According to r²SCAN+rVV10, Th2Ge [I4/mcm] has a crystallographic density Dx of 10.76 g/cc, an energy relative to competing phases of -8 meV atom⁻¹, an atomization energy per atom of 6.23 eV/atom and a D(EF) of 0.59 per eV per atom. At the r2SCAN level, cubic Y8VNi7Bi8 [F-43m, no. 216] shows a crystallographic density Dx of 8.58 g/cc, an energy relative to competing phases of 117 meV atom⁻¹, an atomization energy per atom of 4.36 eV/atom and a D(EF) of 0.00 per eV per atom. At the r2SCAN level, tetragonal Y3Rh5Ga2 [P4/mbm, no. 127] shows a crystallographic density Dx of 8.58 g/cc, an energy relative to competing phases of 31 meV atom⁻¹, an atomization energy per atom of 5.39 eV/atom and a D(EF) of 0.46 per eV per atom. At the HSEsol level, monoclinic Rb16K7CuRh8Cl48 [Cm, no. 8] shows a crystallographic density Dx of 2.77 g/cc and an energy relative to competing phases of 11 meV atom⁻¹. According to r2SCAN, cubic ScIn3O6 [Ia-3, no. 206] has a crystallographic density Dx of 6.27 g/cc, an energy relative to competing phases of 29 meV atom⁻¹ and an atomization energy per atom of 5.15 eV/atom. At the r2SCAN level, orthorhombic PtAu3Ga2 [Cmc2_1, no. 36] shows a crystallographic density Dx of 15.13 g/cc, an energy relative to competing phases of 60 meV atom⁻¹, an atomization energy per atom of 3.84 eV/atom and a D(EF) of 0.26 per eV per atom. According to r2SCAN, tetragonal Mo2Ni [I4/mmm, no. 139] has a crystallographic density Dx of 10.01 g/cc, an energy relative to competing phases of 105 meV atom⁻¹, an atomization energy per atom of 5.22 eV/atom and a D(EF) of 0.79 per eV per atom. At the r2SCAN level, trigonal Ag2In3 [P-3m1, no. 164] shows a crystallographic density Dx of 8.13 g/cc, an energy relative to competing phases of 60 meV atom⁻¹, an atomization energy per atom of 2.59 eV/atom and a D(EF) of 0.33 per eV per atom. According to r²SCAN+rVV10, In5P3S3 [Pmm2] has a crystallographic density Dx of 4.39 g/cc, an energy relative to competing phases of 42 meV atom⁻¹ and an atomization energy per atom of 3.51 eV/atom. At the vdW-DF-cx level, Sb4(CO4)(PO4)3 [Cm] shows a crystallographic density Dx of 4.61 g/cc, an energy relative to competing phases of 113 meV atom⁻¹ and a D(EF) of 0.30 per eV per atom. According to r²SCAN+rVV10, tetragonal Cs2K2OBr2 [I4/mmm, no. 139] has a crystallographic density Dx of 3.57 g/cc, an energy relative to competing phases of -8 meV atom⁻¹ and an atomization energy per atom of 3.02 eV/atom. According to r²SCAN+rVV10, Ba7TiN6 [Pbcn] has a crystallographic density Dx of 5.90 g/cc, an energy relative to competing phases of 18 meV atom⁻¹ and an atomization energy per atom of 4.47 eV/atom. According to r2SCAN, Gd2Ru2In [P4/mbm] has a crystallographic density Dx of 9.73 g/cc, an energy relative to competing phases of 60 meV atom⁻¹, an atomization energy per atom of 4.95 eV/atom and a D(EF) of 0.61 per eV per atom. Experiment gives ScSb (Fm-3m) a cohesive energy of 774 kJ/mol, or 4.01 eV per atom (heats of formation). According to r²SCAN+rVV10, cubic scandium antimonide [Pm-3m, no. 221] has a crystallographic density Dx of 5.91 g/cc, an energy relative to competing phases of 439 meV atom⁻¹, an atomization energy per atom of 4.20 eV/atom and a D(EF) of 0.81 per eV per atom. According to r2SCAN, cubic ordered Mg0.25Cd0.75S [P-43m, no. 215] has a crystallographic density Dx of 4.12 g/cc, an energy relative to competing phases of 11 meV atom⁻¹ and an atomization energy per atom of 3.11 eV/atom. According to r²SCAN+rVV10, rhombohedral ordered ZnSe0.8S0.2 [R3m, no. 160] has a crystallographic density Dx of 5.13 g/cc, an energy relative to competing phases of 8 meV atom⁻¹ and an atomization energy per atom of 3.07 eV/atom. According to r²SCAN+rVV10, trigonal YHf2N3 [P-3m1, no. 164] has a crystallographic density Dx of 10.94 g/cc, an energy relative to competing phases of 16 meV atom⁻¹, an atomization energy per atom of 7.38 eV/atom and a D(EF) of 0.24 per eV per atom. According to r2SCAN, orthorhombic Zn2VN3 [Cmc2_1, no. 36] has a crystallographic density Dx of 5.40 g/cc, an energy relative to competing phases of -125 meV atom⁻¹ and an atomization energy per atom of 4.26 eV/atom. At the r2SCAN level, orthorhombic La2PdCu3 [Fmmm, no. 69] shows a crystallographic density Dx of 7.57 g/cc, an energy relative to competing phases of 8 meV atom⁻¹, an atomization energy per atom of 4.32 eV/atom and a D(EF) of 0.74 per eV per atom. As measured, KTaO3 (Pm-3m) has a density of 7.012 g/cm³ (cubic perovskite). According to r²SCAN+rVV10, perovskite potassium tantalate has a crystallographic density Dx of 7.05 g/cc, an energy relative to competing phases of -95 meV atom⁻¹ and an atomization energy per atom of 6.55 eV/atom. When Bi4Si3O12 (I-43d) is measured, the density is 6.6 g/cm³ (eulytite, 298 K). According to r2SCAN, eulytine (bismuth orthosilicate) has a crystallographic density Dx of 6.74 g/cc, an energy relative to competing phases of -24 meV atom⁻¹ and an atomization energy per atom of 5.19 eV/atom. At the r²SCAN+rVV10 level, KAu2Bi4 [P42/mnm] shows a crystallographic density Dx of 10.37 g/cc, an energy relative to competing phases of 49 meV atom⁻¹, an atomization energy per atom of 2.80 eV/atom and a D(EF) of 0.27 per eV per atom. At the r2SCAN level, palmierite-type strontium orthovanadate shows a crystallographic density Dx of 4.48 g/cc, an energy relative to competing phases of -89 meV atom⁻¹ and an atomization energy per atom of 5.99 eV/atom. According to r2SCAN, trigonal Sr7PbTa32O88 [P312, no. 149] has a crystallographic density Dx of 7.92 g/cc, an energy relative to competing phases of -1 meV atom⁻¹ and an atomization energy per atom of 7.25 eV/atom.